We ran r2SCAN on a neutral vacancy on the tin sublattice (site 2 of 4) in AuCu₅Sn₄ (P1) (30-atom host supercell) and found that its electronic density of states near the Fermi level (within about 0.4 eV) is 0.334 states/eV per atom.
When Al₃As₃In₂P₂ (Imm2) is calculated with PBEsol, the lowest zone-center optical phonon frequency (negative if imaginary) is 43.39 cm^-1.
We ran HSEsol+SOC on the AlHg₂KS₄ (100) surface (I222) (12.8 Å thick film) and found that its E_vac − E_CBM is 3.69 eV.
We ran r2SCAN on the MnW₄ (100) surface (I4/m) (3.4 Å thick film) and found that its electronic density of states near the Fermi level (within about 0.2 eV) is 0.889 states/eV per atom, its DOS spin polarization near EF is -38.03 % and its largest on-site spin moment is 3.675 Bohr magnetons.
When Pt₂S₄Te₂V (P1̄) is calculated with rVV10, the electronic density of states near the Fermi level (within about 0.4 eV) is 0.415 states/eV per atom, the DOS spin polarization near EF is 55.42 % and the largest on-site spin moment is 1.308 Bohr magnetons.
When antiperovskite La3InO (Pm-3m) is calculated with WC, the electronic density of states near the Fermi level (within about 0.4 eV) is 0.733 states/eV per atom.
We ran HSE06 on the (11-20) surface of Ga2Al2N3P (R3m) (6.5 Å film) and found that its calculated energy gap is 1.96 eV.
We ran r2SCAN on cobalt at the nickel position (4-fold site) in Ga₄IrNi₃Y₂ (C222) (1 in every 9 substituted) and found that its energy of substitution is 0.59 eV.
We ran PBEsol on a (100)-cut slab of AgF₅K (~13 Å thick, indexed on the ordered crystal's axes, outermost F replaced by Br) and found that its electronic density of states near the Fermi level (within about 0.2 eV) is 0.373 states/eV per atom.
When NaBH₄ (sodium borohydride) (P4₂/nmc) is calculated with HLE16, the calculated largest spacing between adjacent energy levels near the Fermi level is 8.050 eV and the calculated HOMO-LUMO gap is 8.050 eV.
When a neutral arsenic-on-indium antisite in As₂InSr₂ (Cc) (30-atom simulation cell, with respect to the elemental phases) is calculated with r2SCAN+SOC (remark: doubtful: it includes the strain energy of another functional's geometry), the formation energy is 0.32 eV.
When aluminum at the germanium position in GeMo₄Si₂V (C2/c) (1 in every 4 substituted) is calculated with HSE06, the electronic density of states near the Fermi level (within about 0.4 eV) is 0.416 states/eV per atom.
When CoRu₃Sn₆Zr₆ (P6̄) is calculated with r2SCAN, the formation energy is -0.50 eV/atom.
When N substituting for O (next to 3 Nb) in TaNbO5 (P21/m) (5% N) is calculated with HSE06, the calculated largest spacing between adjacent energy levels near the Fermi level is 1.759 eV, the calculated HOMO-LUMO gap is 1.759 eV, the total magnetic moment per cell is 1 Bohr magnetons and the largest on-site spin moment is 0.570 Bohr magnetons.
When substitutional tungsten in bcc iron (Im3̄m) (1 in every 32 substituted) is calculated with r2SCAN, the energy of substitution is 0.55 eV.
When L12 Pt3In (Pm-3m) is calculated with rMS-RPBEl, the electronic density of states near the Fermi level (within about 0.4 eV) is 0.666 states/eV per atom.
When a neutral F interstitial in Ca2CrPO7 (Cm) (33-atom cell) is calculated with HISS, the calculated HOMO-LUMO gap is 2.102 eV, the total magnetic moment per cell is 2 Bohr magnetons and the largest on-site spin moment is 0.855 Bohr magnetons.
When aluminum at the cobalt position in CoCuPdSn (P3m1) (1 in every 9 substituted) is calculated with HSE06, the electronic density of states near the Fermi level (within about 0.4 eV) is 0.331 states/eV per atom.
When scandium at the titanium position in O₆Se₂Ti (R3) (1 in every 4 substituted) is calculated with LDA (remark: doubtful: it includes the strain energy of another functional's geometry), the energy of substitution is 0.59 eV.
When a free-standing 2D crystal of Br₂CoO₃Sb₂ is calculated with r2SCAN+rVV10 (remark: not the ground state), the ionization potential is 5.73 eV.
When CdPSSe₂ (C2/m) is calculated with HSE06+D3, the average volume per atom is 24.5 Å^3/atom.
We ran PBEsol on Mo substituting for Ta (site 1 of 4) in Ti3Ta4SiC4 (P3m1) (1 in 16) and found that its energy of substitution is 0.33 eV.
We ran HSE06 on a neutral vacancy on the palladium sublattice in palladinite (palladium oxide) (32-atom supercell, O-rich conditions) (remark: doubtful: it includes the strain energy of another functional's geometry) and found that its formation energy is 1.54 eV.
We ran r2SCAN on the HNSr (010) surface (Cmcm) (12.6 Å thick film) and found that its E_vac − E_CBM is 1.17 eV.
We ran HSE06 on cadmium at the indium position in Ga₅InP₆ (R3) (1 in every 4 substituted) (remark: doubtful) and found that its energy of substitution is 1.41 eV.
When the neutral hydrogen interstitial in 6R-calcium disilicide (24-atom supercell, Si-rich conditions) is calculated with HSE06 (remark: doubtful: it includes the strain energy of another functional's geometry), the formation energy is 0.44 eV.
We ran HSE06 on a neutral vacancy on the chromium sublattice in a sheet of Br₄CrLi (36-atom host supercell) and found that its E_vac − E_CBM is 7.08 eV.
We ran LDA (VWN) on the SnZr₃ (001) surface (Cmcm) (10.3 Å thick film) (remark: doubtful: it includes the strain energy of another functional's geometry) and found that its surface energy per unit area is 1.67 J m-2.
We ran PBEsol+D3 on silicon at the phosphorus position in AlAsGaP (P3m1) (1 in every 9 substituted) and found that its calculated largest spacing between adjacent energy levels near the Fermi level is 0.963 eV and its calculated HOMO-LUMO gap is 0.000 eV.
When a neutral Rh interstitial in Ba6RhSb2 (P31m) (27-atom cell) is calculated with HSE06, the electronic density of states near the Fermi level (within about 0.4 eV) is 0.568 states/eV per atom.
We ran PET-OMAD-S (machine-learned potential) on Si₂TiWZr (Cmmm) and found that its arithmetic mean of the Voigt and Reuss shear moduli is 105.0 GPa, its aggregate Young's modulus Y (VRH) is 261.5 GPa, its frequency of the highest optical mode at Γ in the computed cell is 500.4 cm^-1, its mixing energy relative to Ti₂WSi₂ and Zr₂WSi₂ in the P4/mbm structure is 22.43 meV per atom, its Poisson's ratio νH in the Hill approximation is 0.245 and its isotropic aggregate VP is 6.198 km s⁻¹.
When nickel at the cobalt position (site 6 of 7) in CoRh (P3m1) (14.3% Ni doping) is calculated with LDA, the electronic density of states near the Fermi level (within about 0.4 eV) is 1.370 states/eV per atom, the DOS spin polarization near EF is -13.29 %, the total magnetic moment per cell is 12.26 Bohr magnetons and the largest on-site spin moment is 1.780 Bohr magnetons.